First-principles data

Compound & Symmetry & System & Method & Remark & Result \\
\hline
LaNaOTe & No. 129 & - & DFT-PBEsol & without LO-TO splitting & highest phonon wavenumber at q = 0 (without LO–TO splitting) 421 cm^-1 \\
In$_{2}$PBi & No. 122 & - & DFT-r2SCAN & - & wavenumber of the lowest-lying optical phonon at the Brillouin zone centre (negative if imaginary) 36.32 cm^-1; κ$_{l}$,avg (300 K) 6.059 W/m-K; basal-plane (⊥ c) lattice thermal conductivity at T = 300 K 6.381 W/m-K; c-axis κ$_{lat}$ at 300 K 5.413 W/m-K; average κ$_{L}$ at 300 K (isotopically pure) 6.064 W/m-K \\
KInO$_{2}$ & No. 194 & under biaxial strain of -1% in the (11$\bar{2}$0) plane & N12 & - & mean atomic volume 14 Å^3/atom \\
SnZnSe$_{2}$ & No. 160 & pressure: 4 GPa & DFT (LDA) & without LO-TO splitting & highest phonon wavenumber at q = 0 (without LO–TO splitting) 261 cm^-1 \\
Y$_{2}$RhSi$_{2}$ & No. 127 & - & DFT-PBEsol & doubtful: the cell is unstable against strain in DFT & C$_{11}$ -71.97 GPa; C$_{12}$ 359.4 GPa; C$_{13}$ 78.52 GPa; C$_{33}$ 213.1 GPa; C$_{44}$ 85.94 GPa \\
Rh$_{2}$ZnAl & No. 225 & uniaxially strained by +2% along [001], zero transverse strain & DFT-PBEsol & without LO-TO splitting & highest phonon wavenumber at q = 0 (without LO–TO splitting) 295 cm^-1 \\
dehydroxylated pyrophyllite (Al$_{2}$Si$_{4}$O$_{11}$) & No. 2 & ε_[010] = -0.75%, uniaxial & HSE06+D3(BJ) & - & wavenumber of the lowest-lying optical phonon at the Brillouin zone centre (negative if imaginary) 70.64 cm^-1 \\
WCuAl$_{4}$ & No. 123 & - & DFT-PBEsol & - & wavenumber of the lowest-lying optical phonon at the Brillouin zone centre (negative if imaginary) 136.3 cm^-1; phonon-limited basal-plane resistivity at 300 K 22.97 micro-ohm cm; c-axis electron-phonon resistivity at 300 K 21.06 micro-ohm cm; EPC constant λ 0.378; average distance an electron travels between collisions at 300 K 7.514 nm \\
CdSi & No. 63 & - & r2SCAN-L & - & calculated E$_{gap}$ 0.0 eV \\
D022 TiAl$_{3}$ & - & - & r2SCAN+D3(BJ) & - & average DOS within approximately ±0.2 eV of the Fermi level 0.400 states/eV per atom; average v$_{F}$ 5.046 10⁵ m/s \\
RhPt$_{3}$ & No. 47 & - & DFT-PBEsol & - & electrical resistivity at 300 K 10 micro-ohm cm \\
ordered VS$_{0.5}$Se$_{0.5}$Te & No. 156 & - & PBEsol+DMFT & - & maximum long-time d-shell magnetic moment in the paramagnetic phase 1.167 μB; largest instantaneous d-shell magnetic moment 2.128 μB; quasiparticle mass enhancement factor m*/m$_{b}$ 2.109 \\